First-principles data

## gas-phase dissociation RuCpEt → RuCp + C2H5
ωB97M-V//ωB97X-D3(BJ) results
remark: not checked against measurements
0 K bond dissociation energy: 3.04 eV

## gas-phase dissociation ZrCp(NH2) → ZrCp + NH2
CCSD(T)//ωB97X-D3(BJ) results
remark: not checked against measurements; a ground state's spin is unsure
0 K bond dissociation energy: 4.50 eV

## gas-phase dissociation ScCp2 → ScCp + Cp
PBE0-D3(BJ)//ωB97X-D3(BJ) results
remark: not checked against measurements
0 K bond dissociation energy: 4.41 eV

## gas-phase dissociation AsH2(vinyl) → AsH2 + C2H3
ωB97M-V//ωB97X-D3(BJ) results
remark: not checked against measurements
0 K bond dissociation energy: 3.02 eV

## gas-phase dissociation WO2(OH)(OtBu) → WO2(OH) + OtBu
PBE0-D3(BJ)//ωB97X-D3(BJ) results
remark: not checked against measurements
0 K bond dissociation energy: 4.75 eV

## gas-phase dissociation HfCp(NH2)3 → HfCp(NH2)2 + NH2
r2SCAN-D4//ωB97X-D3(BJ) results
remark: not checked against measurements
0 K bond dissociation energy: 4.18 eV

## gas-phase dissociation ZnH(OEt) → ZnH + OEt
B2GP-PLYP-D3(BJ)//ωB97X-D3(BJ) results
remark: not checked against measurements; a structure keeps a stray imaginary mode
0 K bond dissociation energy: 3.75 eV

## gas-phase dissociation MoCp2Me2 → MoCpMe2 + Cp
B2GP-PLYP-D3(BJ)//ωB97X-D3(BJ) results
remark: not checked against measurements; a ground state's spin is unsure
0 K bond dissociation energy: 4.21 eV

## the gas-phase dissociation HfF4(OMe2) → HfF4 + Me2O
ωB97M-V//ωB97X-D3(BJ) results
remark: not checked against measurements
0 K bond dissociation energy: 0.93 eV

## gas-phase dissociation HfMeCl3 → HfMeCl2 + Cl
r2SCAN-D4//ωB97X-D3(BJ) results
remark: not checked against measurements
0 K bond dissociation energy: 5.43 eV

## dissociation of CoOF into CoF and O in the gas phase
B2GP-PLYP-D3(BJ)//ωB97X-D3(BJ) results
remark: not checked against measurements; a ground state's spin is unsure
0 K bond dissociation energy: 4.78 eV

## gas-phase dissociation Et2S → CH3CH2S + C2H5, parent molecule: diethyl sulfide
B2GP-PLYP-D3(BJ)//ωB97X-D3(BJ) results
remark: not checked against measurements
0 K bond dissociation energy: 2.94 eV

## gas-phase dissociation Si(CH2SiMe3)(OMe)3 → Si(CH2SiMe3)(OMe)2 + OCH3
ωB97M-V//ωB97X-D3(BJ) results
remark: not checked against measurements
0 K bond dissociation energy: 5.26 eV

## the gas-phase dissociation TaOCl3 → TaOCl2 + Cl
CCSD(T)//ωB97X-D3(BJ) results
remark: not checked against measurements
0 K bond dissociation energy: 4.83 eV

## dissociation of BFCl2 into BCl2 and F in the gas phase
PBE0-D3(BJ)//ωB97X-D3(BJ) results
remark: not checked against measurements
0 K bond dissociation energy: 6.91 eV

## the gas-phase dissociation Co(acac) → Co + acac, acac: acetylacetonato
ωB97M-V//ωB97X-D3(BJ) results
remark: not checked against measurements
0 K bond dissociation energy: 3.90 eV

## dissociation of RuF3Cl into RuF3 and Cl in the gas phase
ωB97M-V//ωB97X-D3(BJ) results
remark: not checked against measurements; a ground state's spin is unsure
0 K bond dissociation energy: 2.20 eV

## dissociation of CH2Br into CH2 and Br in the gas phase
ωB97M-V//ωB97X-D3(BJ) results
remark: not checked against measurements
0 K bond dissociation energy: 3.35 eV

## dissociation of MoFCl2 into MoFCl and Cl in the gas phase
ωB97M-V//ωB97X-D3(BJ) results
remark: not checked against measurements
0 K bond dissociation energy: 4.05 eV

## the gas-phase dissociation BeI2 → BeI + I
PBE0-D3(BJ)//ωB97X-D3(BJ) results
remark: not checked against measurements
0 K bond dissociation energy: 3.94 eV

## dissociation of RuH2(PF3)4 into RuH(PF3)4 and H in the gas phase
ωB97M-V//ωB97X-D3(BJ) results
remark: not checked against measurements
0 K bond dissociation energy: 3.26 eV

## the gas-phase dissociation BMe2(OMe) → BMe2 + OCH3
CCSD(T)//ωB97X-D3(BJ) results
remark: not checked against measurements
0 K bond dissociation energy: 5.90 eV

## gas-phase dissociation SnMe3(OiPr) → SnMe3 + OiPr
ωB97M-V//ωB97X-D3(BJ) results
remark: not checked against measurements
0 K bond dissociation energy: 3.57 eV

## gas-phase dissociation InCl3(OMe2) → InCl2(OMe2) + Cl
B2GP-PLYP-D3(BJ)//ωB97X-D3(BJ) results
remark: not checked against measurements
0 K bond dissociation energy: 3.93 eV

## gas-phase dissociation Mo(NtBu)2(OH) → Mo(NtBu)(OH) + NtBu
r2SCAN-D4//ωB97X-D3(BJ) results
remark: not checked against measurements
0 K bond dissociation energy: 4.43 eV

## gas-phase dissociation VO(OMe) → VO + OCH3
r2SCAN-D4//ωB97X-D3(BJ) results
remark: not checked against measurements
0 K bond dissociation energy: 3.67 eV

## dissociation of NbBr3 into NbBr2 and Br in the gas phase
B2GP-PLYP-D3(BJ)//ωB97X-D3(BJ) results
remark: not checked against measurements
0 K bond dissociation energy: 3.73 eV

## gas-phase dissociation GaMe2(vinyl) → GaMe2 + C2H3
ωB97M-V//ωB97X-D3(BJ) results
remark: not checked against measurements
0 K bond dissociation energy: 3.61 eV

## gas-phase dissociation NiCl2(py) → NiCl2 + pyridine, py: pyridine
ωB97M-V//ωB97X-D3(BJ) results
remark: not checked against measurements
0 K bond dissociation energy: 1.38 eV

## gas-phase dissociation Si(O)MeCl → Si(O)Me + Cl
r2SCAN-D4//ωB97X-D3(BJ) results
remark: not checked against measurements
0 K bond dissociation energy: 4.50 eV

## gas-phase dissociation Ti(NMe2)(OH) → Ti(NMe2) + OH
PBE0-D3(BJ)//ωB97X-D3(BJ) results
remark: not checked against measurements; a ground state's spin is unsure
0 K bond dissociation energy: 5.09 eV

## gas-phase dissociation NbMe2 → NbMe + CH3
r2SCAN-D4//ωB97X-D3(BJ) results
remark: not checked against measurements
0 K bond dissociation energy: 2.62 eV